Ca2CuGe2 [C2/m, #12], (010) face, film thickness 6.5 Å
functional: HSE06
density of states within about 0.2 eV of the Fermi level: 0.520 states/eV per atom

AuF2 [Cmce]
functional: HSE06+D3(BJ)
density of states within about 0.4 eV of the Fermi level: 0.299 states/eV per atom

C6MoSi2W3 [P3m1, #156], neutral W monovacancy (site 2 of 3), supercell of 48 atoms
functional: r²SCAN
density of states within about 0.4 eV of the Fermi level: 0.393 states/eV per atom

As2BIn3Sb2 [Cm, #8]
functional: PBEsol
formation energy: 0.1 eV per atom

γ-copper molybdate, In incorporated on the Cu sublattice (site 2 of 3), site fraction 1/6
functional: SOGGA11-X
remark: doubtful
computed widest gap near the Fermi level: 2.490 eV
computed gap between filled and empty levels: 2.490 eV
net spin moment of the cell: 2 μB
largest spin moment on one atom: 0.830 μB

chalcopyrite AsGa2Sb, (110) face, film thickness 8.4 Å
functional: HSE06
surface energy: 0.6 J/m²

RhSbZn [F-43m, #216], Si incorporated on the Sb sublattice, site fraction 1/8
functional: MACE-MPA-0 (machine-learned potential)
substitution energy: 0.0 eV

Ti4C3O [Pm-3m]
functional: HSE06
remark: doubtful: it includes the strain energy of another functional's geometry
energy of mixing from TiC and TiO in the Fm-3m structure: -117.2 meV/atom

cassiterite (tin dioxide), (101) face, film thickness 10.7 Å
functional: r²SCAN+SOC
ionization potential: 7.5 eV
measured: SnO2 (P42/mnm): ionisation energy = 7.9 eV

Pd2Sn2Y [P4/nmm, #129], (100) face, film thickness 8.8 Å
functional: PBEsol
work function: 4.3 eV

In5TaTi6 [Cmmm, #65]
functional: r²SCAN+SOC
remark: doubtful: it includes the strain energy of another functional's geometry
formation energy: -0.2 eV per atom

D019 InNi3
functional: HISS
density of states within about 0.4 eV of the Fermi level: 0.278 states/eV per atom
spin polarisation near the Fermi level: -18.52 %
largest spin moment on one atom: 0.806 μB

Sr6Ru3O14 [P3], Ir substituting for Ru (site 2 of 3), 1 in 6
functional: r²SCAN
remark: not the ground state
lattice constant a: 8.919 Å
lattice constant c: 5.159 Å
mean distance from the doped site to its 4 nearest neighbours: 1.860 Å
change in volume per atom: 0.020 %

As2PS6 [P-31m, #162]
functional: PBEsol+D3(BJ)
formation energy: -0.2 eV per atom

ThTa2O7 [P-1], neutral Th vacancy, 40-atom cell
functional: DD-r²SCANH
remark: doubtful
computed widest gap near the Fermi level: 2.423 eV

TiAl3-type InPd3, W incorporated on the In sublattice, site fraction 1/8
functional: PBEsol
density of states within about 0.4 eV of the Fermi level: 0.530 states/eV per atom